Calculated properties

With r2SCAN+rVV10, we obtain for K3SbSe4 [R3c] a theoretical density of 3.67 g/cc, an energy relative to the most stable decomposition products of -30 meV per atom and an E_coh of 3.07 eV atom⁻¹.
With the study of doping limits (r2SCAN, against HSE06's band edges), we obtain for tetragonal lanthanum copper oxysulfide [P4/nmm, No. 129] an E_C − E_F at the n-type doping limit of 1.999 eV and a p-type pinning level E_pin − E_VBM of -0.27 eV.
With r2SCAN+rVV10, we obtain for cubic RhZrSb(111) surface [F-43m, No. 216] (remark: may be polar) a surface formation energy of 2.10 J m⁻².
With r²SCAN, we obtain for tetragonal Al3Y5C4(110) surface [P4/mbm, No. 127] a surface formation energy of 1.37 J m⁻².